DFT results

1. Nb₂Se₂S (P2₁/m): r2SCAN+D4 average surface energy of the equilibrium crystal shape 0.44 J m-2, relative area of the most exposed facet family in the Wulff construction 57 %, degree of flatness of the equilibrium particle shape 2.63, elongation of the Wulff shape 1.01, Wadell sphericity of the Wulff polyhedron 0.73, E_f of a 5 nm nanoparticle -0.984 eV atom⁻¹
2. BaGaBi2 (Cmcm): r²SCAN (remark: with most of the surface rearranged) average surface energy of the equilibrium crystal shape 0.26 J m-2, relative area of the most exposed facet family in the Wulff construction 42 %, degree of flatness of the equilibrium particle shape 1.418, elongation of the Wulff shape 1.38, Wadell sphericity of the Wulff polyhedron 0.86, E_f of a 5 nm nanoparticle -0.439 eV atom⁻¹
3. barium platinum oxide BaPt₂O₆ (P-31m): r²SCAN average surface energy of the equilibrium crystal shape 0.90 J m-2, degree of flatness of the equilibrium particle shape 1.385, elongation of the Wulff shape 1, Wadell sphericity of the Wulff polyhedron 0.92, E_f of a 5 nm nanoparticle -1.038 eV atom⁻¹
4. scandium bismuth telluride Sc₅Bi₄Te (I4/m): PBEsol average surface energy of the equilibrium crystal shape 0.514 J m-2, degree of flatness of the equilibrium particle shape 1, elongation of the Wulff shape 1, Wadell sphericity of the Wulff polyhedron 0.81, E_f of a 5 nm nanoparticle -0.715 eV atom⁻¹
5. α-Ga: r²SCAN average surface energy of the equilibrium crystal shape 0.734 J m-2, relative area of the most exposed facet family in the Wulff construction 26 %, degree of flatness of the equilibrium particle shape 1.24, elongation of the Wulff shape 1.02, Wadell sphericity of the Wulff polyhedron 0.95, E_f of a 5 nm nanoparticle 0.112 eV atom⁻¹ [experimental value: mean surface energy 0.77 J/m² (293 K)]
6. hafnium zirconium oxide Hf₃ZrO (R-3): r²SCAN average surface energy of the equilibrium crystal shape 2.00 J m-2, relative area of the most exposed facet family in the Wulff construction 30 %, degree of flatness of the equilibrium particle shape 1, elongation of the Wulff shape 1.02, Wadell sphericity of the Wulff polyhedron 0.96, E_f of a 5 nm nanoparticle -0.895 eV atom⁻¹
7. PbLa₂HO (P4/nmm): r2SCAN+rVV10 average surface energy of the equilibrium crystal shape 0.97 J m-2, degree of flatness of the equilibrium particle shape 1.088, elongation of the Wulff shape 1, Wadell sphericity of the Wulff polyhedron 0.94, E_f of a 5 nm nanoparticle -1.634 eV atom⁻¹
8. stannite SnCdCu₂Se₄, face: (0 0 1): r²SCAN average surface energy of the equilibrium crystal shape 0.39 J m-2, relative area of the most exposed facet family in the Wulff construction 30 %, degree of flatness of the equilibrium particle shape 1.61, elongation of the Wulff shape 1, Wadell sphericity of the Wulff polyhedron 0.91, E_f of a 5 nm nanoparticle -0.372 eV atom⁻¹
9. manganese cobalt silicide Mn₂Co₃Si (P6₃/mmc): r²SCAN average surface energy of the equilibrium crystal shape 2.178 J m-2, degree of flatness of the equilibrium particle shape 1.01, elongation of the Wulff shape 1, Wadell sphericity of the Wulff polyhedron 0.98, E_f of a 5 nm nanoparticle -0.068 eV atom⁻¹
10. tantalum aluminum boride Ta₃AlB₈ (P6/mmm): r²SCAN average surface energy of the equilibrium crystal shape 1.60 J m-2, relative area of the most exposed facet family in the Wulff construction 58 %, degree of flatness of the equilibrium particle shape 1.078, elongation of the Wulff shape 1, Wadell sphericity of the Wulff polyhedron 0.91, E_f of a 5 nm nanoparticle -0.376 eV atom⁻¹
11. Ta-Ga compound Ta₅Ga₃ (I4/mcm): PBEsol average surface energy of the equilibrium crystal shape 2.56 J m-2, relative area of the most exposed facet family in the Wulff construction 32 %, degree of flatness of the equilibrium particle shape 1.06, elongation of the Wulff shape 1, Wadell sphericity of the Wulff polyhedron 0.98, E_f of a 5 nm nanoparticle 0.021 eV atom⁻¹
12. YCoGa (Pnma): PBEsol average surface energy of the equilibrium crystal shape 1.445 J m-2, relative area of the most exposed facet family in the Wulff construction 40 %, degree of flatness of the equilibrium particle shape 1, elongation of the Wulff shape 1.21, Wadell sphericity of the Wulff polyhedron 0.93, E_f of a 5 nm nanoparticle -0.327 eV atom⁻¹
13. lithium scandium antimonide LiScSb (P4/nmm): r2SCAN+rVV10 average surface energy of the equilibrium crystal shape 0.81 J m-2, degree of flatness of the equilibrium particle shape 1, elongation of the Wulff shape 1.15, E_f of a 5 nm nanoparticle -0.723 eV atom⁻¹
14. hafnium zirconium nitride HfZr₄N₄ (C2/m): r2SCAN+rVV10 average surface energy of the equilibrium crystal shape 1.93 J m-2, relative area of the most exposed facet family in the Wulff construction 54 %, degree of flatness of the equilibrium particle shape 1.03, elongation of the Wulff shape 1.01, Wadell sphericity of the Wulff polyhedron 0.85, E_f of a 5 nm nanoparticle -1.589 eV atom⁻¹
15. CuK₂P₄O₁₂ (P2₁/c): r²SCAN average surface energy of the equilibrium crystal shape 0.26 J m-2, relative area of the most exposed facet family in the Wulff construction 59 %, degree of flatness of the equilibrium particle shape 2.59, elongation of the Wulff shape 1.21, Wadell sphericity of the Wulff polyhedron 0.72, E_f of a 5 nm nanoparticle -2.159 eV atom⁻¹
16. barium cobalt oxide Ba₃CoO₅ (Pnma): r²SCAN average surface energy of the equilibrium crystal shape 0.58 J m-2, relative area of the most exposed facet family in the Wulff construction 37 %, degree of flatness of the equilibrium particle shape 1.08, elongation of the Wulff shape 1.074, Wadell sphericity of the Wulff polyhedron 0.92, E_f of a 5 nm nanoparticle -2.311 eV atom⁻¹
17. Zr₄C₃Bi (P6₃/mmc): r²SCAN average surface energy of the equilibrium crystal shape 1.30 J m-2, relative area of the most exposed facet family in the Wulff construction 47 %, degree of flatness of the equilibrium particle shape 1.921, elongation of the Wulff shape 1, E_f of a 5 nm nanoparticle -0.702 eV atom⁻¹
18. calcium chromium fluoride CaCrF₄ (I4/mcm): PBEsol average surface energy of the equilibrium crystal shape 0.53 J m-2, relative area of the most exposed facet family in the Wulff construction 49 %, degree of flatness of the equilibrium particle shape 1, elongation of the Wulff shape 1.26, Wadell sphericity of the Wulff polyhedron 0.91, E_f of a 5 nm nanoparticle -3.000 eV atom⁻¹
19. tungsten aluminum germanide W₂Al₃Ge (C2): r²SCAN average surface energy of the equilibrium crystal shape 2.008 J m-2, relative area of the most exposed facet family in the Wulff construction 24 %, degree of flatness of the equilibrium particle shape 1.02, elongation of the Wulff shape 1.04, Wadell sphericity of the Wulff polyhedron 0.94, E_f of a 5 nm nanoparticle 0.157 eV atom⁻¹
20. hafnium carbide Hf₄C₃ (C2/c): r²SCAN average surface energy of the equilibrium crystal shape 2.12 J m-2, relative area of the most exposed facet family in the Wulff construction 59 %, degree of flatness of the equilibrium particle shape 1.025, elongation of the Wulff shape 1.01, Wadell sphericity of the Wulff polyhedron 0.84, E_f of a 5 nm nanoparticle -0.721 eV atom⁻¹
21. Li6ZnGa2 (Cmcm): r²SCAN average surface energy of the equilibrium crystal shape 0.72 J m-2, relative area of the most exposed facet family in the Wulff construction 34 %, degree of flatness of the equilibrium particle shape 1.08, elongation of the Wulff shape 1.15, Wadell sphericity of the Wulff polyhedron 0.94, E_f of a 5 nm nanoparticle -0.168 eV atom⁻¹
22. Ti-Rh compound TiRh₅ (P4/mmm): r²SCAN average surface energy of the equilibrium crystal shape 2.449 J m-2, degree of flatness of the equilibrium particle shape 1.05, elongation of the Wulff shape 1, Wadell sphericity of the Wulff polyhedron 0.95, E_f of a 5 nm nanoparticle -0.176 eV atom⁻¹
23. LaCu2Sb2 (P4/nmm): r2SCAN+rVV10 average surface energy of the equilibrium crystal shape 0.783 J m-2, relative area of the most exposed facet family in the Wulff construction 40 %, degree of flatness of the equilibrium particle shape 1, elongation of the Wulff shape 1.05, Wadell sphericity of the Wulff polyhedron 0.95, E_f of a 5 nm nanoparticle -0.450 eV atom⁻¹
24. Cd2SeS (P-4m2): PBEsol average surface energy of the equilibrium crystal shape 0.378 J m-2, relative area of the most exposed facet family in the Wulff construction 67 %, degree of flatness of the equilibrium particle shape 1.01, elongation of the Wulff shape 1, Wadell sphericity of the Wulff polyhedron 0.91, E_f of a 5 nm nanoparticle -0.516 eV atom⁻¹
25. srilankite Ti₂ZrO₆: r²SCAN average surface energy of the equilibrium crystal shape 1.19 J m-2, relative area of the most exposed facet family in the Wulff construction 55 %, degree of flatness of the equilibrium particle shape 1.22, elongation of the Wulff shape 1.07, Wadell sphericity of the Wulff polyhedron 0.93, E_f of a 5 nm nanoparticle -3.364 eV atom⁻¹
26. calcium hafnium oxide Ca₂HfO₄ (Pbca): r2SCAN+rVV10 average surface energy of the equilibrium crystal shape 1.342 J m-2, relative area of the most exposed facet family in the Wulff construction 28 %, degree of flatness of the equilibrium particle shape 1.04, elongation of the Wulff shape 1.08, Wadell sphericity of the Wulff polyhedron 0.91, E_f of a 5 nm nanoparticle -3.393 eV atom⁻¹
27. zirconium aluminum antimonide Zr₁₀Al₃Sb₃ (P-62m): PBEsol average surface energy of the equilibrium crystal shape 1.76 J m-2, relative area of the most exposed facet family in the Wulff construction 33 %, degree of flatness of the equilibrium particle shape 1.08, elongation of the Wulff shape 1, Wadell sphericity of the Wulff polyhedron 0.97, E_f of a 5 nm nanoparticle -0.326 eV atom⁻¹
28. copper cadmium selenide CuCd₄Se₅ (I-4m2), face: (1 1 10): r2SCAN+rVV10 average surface energy of the equilibrium crystal shape 0.469 J m-2, relative area of the most exposed facet family in the Wulff construction 62 %, degree of flatness of the equilibrium particle shape 1, elongation of the Wulff shape 1.02, Wadell sphericity of the Wulff polyhedron 0.91, E_f of a 5 nm nanoparticle -0.472 eV atom⁻¹
29. δ-TiN: r2SCAN+rVV10 average surface energy of the equilibrium crystal shape 1.818 J m-2, degree of flatness of the equilibrium particle shape 1, elongation of the Wulff shape 1, E_f of a 5 nm nanoparticle -1.875 eV atom⁻¹
30. Dy₂SbSe (R-3m): r2SCAN+rVV10 average surface energy of the equilibrium crystal shape 0.75 J m-2, relative area of the most exposed facet family in the Wulff construction 96 %, degree of flatness of the equilibrium particle shape 1.006, elongation of the Wulff shape 1, Wadell sphericity of the Wulff polyhedron 0.81, E_f of a 5 nm nanoparticle -1.550 eV atom⁻¹
31. tin telluride Sn₅Te₆ (C2/m): r2SCAN+rVV10 average surface energy of the equilibrium crystal shape 0.336 J m-2, relative area of the most exposed facet family in the Wulff construction 31 %, degree of flatness of the equilibrium particle shape 1.02, elongation of the Wulff shape 1.08, Wadell sphericity of the Wulff polyhedron 0.94, E_f of a 5 nm nanoparticle -0.164 eV atom⁻¹
32. rutile GeO2 (P42/mnm): r2SCAN+rVV10 average surface energy of the equilibrium crystal shape 1.69 J m-2, relative area of the most exposed facet family in the Wulff construction 26 %, degree of flatness of the equilibrium particle shape 1, elongation of the Wulff shape 1.49, Wadell sphericity of the Wulff polyhedron 0.939, E_f of a 5 nm nanoparticle -1.779 eV atom⁻¹